Simulation summary

Crystal; Space group; System; Method; Result; lab value
N3 Re4 Ti1; P-6m2, No. 187; -; revTPSS; "density 15.95 g/cm³; states at Fermi level 0.26 per eV per atom"; -
Pt3S2; Immm; -; r²SCAN+rVV10; "density 12.35 g/cm³; energy above competing phases 188 meV/atom; cohesive energy 5.13 eV/atom; states at Fermi level 0.57 per eV per atom"; -
Ru4 Sn1 Ta2 Zn1; I41/amd, No. 141; (110) surface; r²SCAN; work function 4.5 eV; -
Zn8TeSe7; F-43m; -; a photodiode's simulation (drift-diffusion, with HSE06's gap and AMSET on r²SCAN's bands); "bandwidth-efficiency product 0.00 GHz; quantum efficiency at 670 nm 0.00 %"; -
F5 I1 O1; I4, No. 79; -; HSE06+D3; "computed least direct gap 4.74 eV; density 3.32 g/cm³; energy above competing phases 180 meV/atom"; -
Ge1 Li2 Se3; Amm2, No. 38; -; r²SCAN+rVV10; "density 4.14 g/cm³; energy above competing phases -7 meV/atom; cohesive energy 3.46 eV/atom"; -
Bi2 Sb1; Imma, No. 74; (071) surface; r²SCAN+rVV10; work function 4.2 eV; -
ZrN; P63/mmc; -; r²SCAN; resistivity at 300 K of a square wire 8 nm wide in r2SCAN 35.8 μΩ cm; -
Ge1 Si1 Te3; R3m, No. 160; spin-orbit: if heavy; Eliashberg theory (on r²SCAN's linear response, with PBEsol's spin-orbit correction); "superconducting temperature by isotropic Eliashberg theory 0.5 K; superconducting temperature by anisotropic Eliashberg theory in r2SCAN, with any correction for spin-orbit coupling 0.7 K; electron-phonon coupling λ 0.48; logarithmic mean energy of the phonons that couple in r2SCAN, with any correction for spin-orbit coupling 8.4 meV; Sommerfeld coefficient γ in r2SCAN, with any correction for spin-orbit coupling 4.86 mJ/(mol K²); London penetration depth without defects in r2SCAN, with any correction for spin-orbit coupling 81 nm"; -
Fe1 O6 Os1 Pb2; R3, No. 146; -; HSE; formation energy -1.2 eV per atom; -
2H-molybdenum disulphide; P63/mmc, No. 194; temperature: 300; r²SCAN+rVV10; "lattice thermal conductivity in its best direction at 300 K by the Boltzmann equation in r2SCAN 100.29 W/(m K); mean lattice thermal conductivity with one isotope of each element at 300 K by the Boltzmann equation in r2SCAN 81.77 W/(m K); share of the heat-carrying phonons' scattering that is by four-phonon collisions at 300 K by the Boltzmann equation in r2SCAN 1.7 %; free path beyond which half of the heat is carried at 300 K by the Boltzmann equation in r2SCAN 158.0 nm; lattice thermal conductivity along a at 300 K by the Boltzmann equation in r2SCAN 100.29 W/(m K); lattice thermal conductivity along b at 300 K by the Boltzmann equation in r2SCAN 100.29 W/(m K)"; thermal conductivity 50 W/(m K) (in the basal plane, bulk)
In1 Nb4 Ti2 Zr1; P4/mmm, No. 123; -; anisotropic Eliashberg theory in r²SCAN; superconducting temperature by anisotropic Eliashberg theory in r2SCAN 9.3 K; -
NiAlO2; R-3m; no spin; r²SCAN+U; volume 10 Å³ per atom; -
Ca6 H1 N1 Sn2; Fm-3m, No. 225; temperature: 300, mass of: H, mass: 19.0; Boltzmann equation in r²SCAN, with H's mass set to 19; "mean lattice thermal conductivity at 300 K by the Boltzmann equation in r2SCAN, with one element's mass changed 3.35 W/(m K); lattice thermal conductivity in its best direction at 300 K by the Boltzmann equation in r2SCAN, with one element's mass changed 3.35 W/(m K); lattice thermal conductivity in its worst direction at 300 K by the Boltzmann equation in r2SCAN, with one element's mass changed 3.35 W/(m K); ratio of the best direction's lattice thermal conductivity to the worst's at 300 K by the Boltzmann equation in r2SCAN, with one element's mass changed 1.00; mean lattice thermal conductivity with one isotope of each element at 300 K by the Boltzmann equation in r2SCAN, with one element's mass changed 3.40 W/(m K); mean width of the phonons, as a share of their frequency, at 300 K by the Boltzmann equation in r2SCAN, with one element's mass changed 2.33 %"; -
S1 Se1 Te2 Tl4; Pmc21, No. 26; -; optB86b-vdW; formation energy -0.2 eV per atom; -
N2 Na3 Nb1 O6 Sc4; R-3m, No. 166; -; r²SCAN+rVV10; "shear modulus 96 GPa; Young's modulus 235 GPa"; -
Al1 Ga1 Si2 Tc2; C2, No. 5; -; HSEsol; "electronic permittivity 20.62; lowest optical vibration at Γ 136 cm⁻¹; highest vibration at Γ, with the longitudinal shift 477 cm⁻¹"; -
Fe3 K1 Nb1 O12 Ti3; R3, No. 146; -; derived from displacements and Berry phases for the dielectric response (r²SCAN+U); mean frequency of the polar vibrations 85 cm⁻¹; -
In1 Mg1 Ti6; Fm-3m, No. 225; -; GGA-PBEsol; bulk modulus 106 GPa; -
Hf4 N2 O5; I4cm, No. 108; (101) surface; r²SCAN; surface energy 1.4 J/m²; -
Al1 N2 O4 Si2 Y1; C2/c, No. 15; -; r²SCAN; "shear modulus 115 GPa; Young's modulus 286 GPa"; -
As2 S2 Se1; P21/c, No. 14; -; phonons at Γ and the response to a field (r²SCAN+rVV10); "static permittivity, as AMSET was given it 11.8; polar phonon's effective energy 24 meV"; -
Be3 N1; P-3m1, No. 164; -; r²SCAN; net magnetic moment 0.0 μB per atom; -
O8 Tl1 V3; P21/m, No. 11; temperature: 300; HSE; lattice thermal conductivity along c at 300 K by the Boltzmann equation in HSE06 0.34 W/(m K); -